Calculated properties

compound  symmetry  case  functional  E<sub>surf</sub> [J m⁻²]
vanadium molybdenum nitride VMoN<sub>2</sub>  #187  (10-11) slab  r2SCAN  2.51
(110)-oriented intermetallic Mg<sub>5</sub>In<sub>2</sub>Ga surface  #140  -  r2SCAN  0.61
(010)-oriented GaSCl surface  #31  -  r2SCAN+rVV10  0.12
Cs2Te3  Cmc21  (130) surface  r2SCAN+rVV10  0.28